| crystal | system | theory | remark | change in oxygen K-edge X-ray absorption onset energy from that of the same atom without the defect [eV] | O K-edge NEXAFS centroid shift referenced to the same atom without the defect [eV] |
|---|---|---|---|---|---|
| InGaZnO<sub>4</sub> in the amorphous state | O atom (neighbours Ga at 1.86 Å (which has 4 O), Zn at 1.95 Å (4 O), In at 2.13 Å (6 O); 1.99 Å from the defect) at an O vacancy (charge +2; the missing O was bonded to 2 Ga and 1 Zn; nearest metals Ga at 2.1 Å, Zn at 2.2 Å, Ga at 2.6 Å, Zn at 3.0 Å and In at 3.2 Å) | r2SCAN with half a core hole | such values missed their lab check; a learned potential made the glass | 0.38 | 0.05 |